S in place of one Mo atom 1.7 Å below the Si-terminated hexagonal MoSi2(10-11) surface, S relaxes off the site; BEEF-vdW on rescaled rev-vdW-DF2 geometries (remark: the same calculation in rev-vdW-DF2 missed its lab check on pure metals; metastable, as the impurity lies lower away from the site); E_f(S_Mo) referenced to H2S(g) − H2(g) and solid Mo: 1.51 eV; ΔE_seg (this site minus the equivalent site at 4.6 Å depth): -2.71 eV
substitutional Ir impurity at a lattice site 5.2 Å beneath the (110) surface of Rh; BEEF-vdW on rescaled rev-vdW-DF2 geometries (remark: the same calculation in rev-vdW-DF2 missed its lab check on pure metals); energy to replace one rhodium atom with iridium using the elemental solids as reservoirs: -0.04 eV
tungsten replacing one silicon atom 0.5 Å beneath the C54-phase TiSi2(131) surface terminated by silicon and titanium, unit cell with a < b < c; rev-vdW-DF2 (remark: this method missed its lab check on pure metals); energy to replace one silicon atom with tungsten using the elemental solids as reservoirs: 1.24 eV; ΔE_seg (this site minus the equivalent site at 4.6 Å depth): -0.75 eV
As substituting for one Zr atom at a depth of 1.1 Å in Si-terminated ZrSi2(021), c shortest, b longest axis, As relaxes away from the substitutional position; BEEF-vdW on rescaled rev-vdW-DF2 geometries (remark: the same calculation in rev-vdW-DF2 missed its lab check on pure metals; metastable, as a structure with a displaced host atom lies lower); As-on-Zr defect formation energy E_f (chemical potentials: gas-phase AsH3 − 3/2 H2 for As, elemental solid for Zr): 2.67 eV
substitutional Mn impurity at a lattice site 4.4 Å beneath the (10-11) surface of Ru; r2SCAN+rVV10 on rescaled rev-vdW-DF2 geometries (remark: the same calculation in rev-vdW-DF2 missed its lab check on pure metals); ΔE_subst with atomic Mn(g) as source and Ru(s) as sink: -3.41 eV
Nb substituting for one Ti atom at a depth of 0.4 Å in Si/Ti-terminated TiSi(210), lattice constants b < c < a; rev-vdW-DF2 (remark: this method missed its lab check on pure metals); energy to replace one titanium atom with niobium using the elemental solids as reservoirs: 0.42 eV; ΔE_seg (this site minus the equivalent site at 5.1 Å depth): 0.14 eV
Pd substituting for one Pt atom at a depth of 1.0 Å in Si-terminated PtSi(011), axis convention b < a < c; RPBE on rescaled rev-vdW-DF2 geometries (remark: the same calculation in rev-vdW-DF2 missed its lab check on pure metals); energy to replace one platinum atom with palladium using the elemental solids as reservoirs: 0.30 eV; ΔE_seg (this site minus the equivalent site at 4.0 Å depth): 0.08 eV
substitutional Sb on the Ti site in amorphous TiSi, arithmetic mean over sites; PBEsol on r2SCAN geometries (remark: not checked against measurements; a learned potential made the glass); substitution energy relative to bulk Sb and bulk Ti: 1.95 eV
Pd in place of one Ta atom 0.9 Å below the N-terminated ε-TaN(10-11) surface; BEEF-vdW on rescaled rev-vdW-DF2 geometries (remark: the same calculation in rev-vdW-DF2 missed its lab check on pure metals; a host atom moved far off its site); energy to replace one tantalum atom with palladium using the elemental solids as reservoirs: 1.77 eV; ΔE_seg (this site minus the equivalent site at 3.3 Å depth): -1.79 eV
I substituting for one Ni atom 1.7 Å beneath the (100) surface of ferromagnetic Ni; BEEF-vdW on rescaled rev-vdW-DF2 geometries (remark: the same calculation in rev-vdW-DF2 missed its lab check on pure metals; a host atom moved far off its site; metastable, as the impurity lies over 1 eV lower away from the site); formation energy of substitutional I on the Ni site, with μ_I from gas-phase HI − ½ H2 and μ_Ni from ferromagnetic bulk Ni: 2.33 eV; ΔE_seg (this site minus the equivalent site at 5.2 Å depth): 0.10 eV
In on Cu's site in amorphous Cu50Zr50, mean over sites; PBEsol on r2SCAN geometries (remark: not checked against measurements; a learned potential made the glass); substitution energy relative to bulk In and bulk Cu: 0.20 eV
Mo substituting for one Ti atom at a depth of 1.1 Å in Si/Ti-terminated Ti5Si3(0001); r2SCAN+rVV10 on rescaled rev-vdW-DF2 geometries (remark: the same calculation in rev-vdW-DF2 missed its lab check on pure metals; the slab may have a lower magnetic state); energy to replace one titanium atom with molybdenum using the elemental solids as reservoirs: 0.37 eV; ΔE_seg (this site minus the equivalent site at 3.8 Å depth): 0.14 eV
zirconium replacing one silicon atom in the topmost atomic plane of the nickel/silicon-terminated (010) surface of NiSi, axis convention b < a < c; RPBE on rescaled rev-vdW-DF2 geometries (remark: the same calculation in rev-vdW-DF2 missed its lab check on pure metals); energy to replace one silicon atom with zirconium using the elemental solids as reservoirs: -0.32 eV; ΔE_seg (this site minus the equivalent site at 5.0 Å depth): -1.23 eV
In_N in the outermost plane of the TiN(100) surface, In displaced from the lattice site after relaxation; RPBE on rescaled rev-vdW-DF2 geometries (remark: the same calculation in rev-vdW-DF2 missed its lab check on pure metals; run without spin, though it may be magnetic); defect formation energy of substitutional In at N site, μ_In from InH3(g) − 3/2 H2, μ_N from NH3(g) − 3/2 H2: 0.19 eV
substitutional Ga on the W site in amorphous W39Si23N38, arithmetic mean over sites; PBEsol on r2SCAN geometries (remark: not checked against measurements; a learned potential made the glass); substitution energy relative to bulk Ga and bulk W: 0.45 eV
substitutional Hf on the W site in amorphous W2C, arithmetic mean over sites; RPBE on r2SCAN geometries (remark: not checked against measurements; a learned potential made the glass); substitution energy relative to bulk Hf and bulk W: -1.08 eV
Rh in place of one Ir atom 3.8 Å below the Ir(100) surface; rev-vdW-DF2 (remark: this method missed its lab check on pure metals; the real surface reconstructs, unlike this one); energy to replace one iridium atom with rhodium using the elemental solids as reservoirs: -0.09 eV
substitutional Re on the Ta site in amorphous Ru37Ta37N26, arithmetic mean over sites; RPBE on r2SCAN geometries (remark: not checked against measurements; a learned potential made the glass; only 2 sites gave a value); substitution energy relative to bulk Re and bulk Ta: 1.94 eV
Nb in place of one Pt atom in the top plane of the Pt(111) surface; r2SCAN+rVV10 on rescaled rev-vdW-DF2 geometries (remark: the same calculation in rev-vdW-DF2 missed its lab check on pure metals); energy to replace one platinum atom with niobium using the elemental solids as reservoirs: -2.64 eV; ΔE_seg (this site minus the equivalent site at 4.6 Å depth): 1.00 eV
substitutional Pd impurity at a lattice site 4.1 Å beneath the (111) surface of Cu; r2SCAN+rVV10 on rescaled rev-vdW-DF2 geometries (remark: the same calculation in rev-vdW-DF2 missed its lab check on pure metals); energy to replace one copper atom with palladium using the elemental solids as reservoirs: -0.42 eV
Rh substituting for one Al atom in the first atomic layer of Al-terminated γ-TiAl(110), indices in the basis of the four-atom cell's lattice vectors; BEEF-vdW on rescaled rev-vdW-DF2 geometries (remark: the same calculation in rev-vdW-DF2 missed its lab check on pure metals); energy to replace one aluminum atom with rhodium using the elemental solids as reservoirs: -0.60 eV; ΔE_seg (this site minus the equivalent site at 5.5 Å depth): -0.05 eV
Ir in place of one Al atom in the top plane of the Al-terminated RuAl(100) surface; r2SCAN+rVV10 on rescaled rev-vdW-DF2 geometries (remark: the same calculation in rev-vdW-DF2 missed its lab check on pure metals); energy to replace one aluminum atom with iridium using the elemental solids as reservoirs: 2.61 eV; ΔE_seg (this site minus the equivalent site at 5.8 Å depth): 0.28 eV
Zr_Ni in the outermost plane of δ-Ni2Si(100) (Ni termination), axis convention b < a < c; RPBE on rescaled rev-vdW-DF2 geometries (remark: the same calculation in rev-vdW-DF2 missed its lab check on pure metals; the clean slab may be magnetic); Zr_Ni defect formation energy (μ_Zr from solid Zr, μ_Ni from ferromagnetic bulk Ni): -0.06 eV
single Pd_Al defect 2.3 Å beneath the Al-terminated (001) surface of θ-CuAl2; rev-vdW-DF2 (remark: this method missed its lab check on pure metals); energy to replace one aluminum atom with palladium using the elemental solids as reservoirs: -0.82 eV; ΔE_seg (this site minus the equivalent site at 4.7 Å depth): -0.02 eV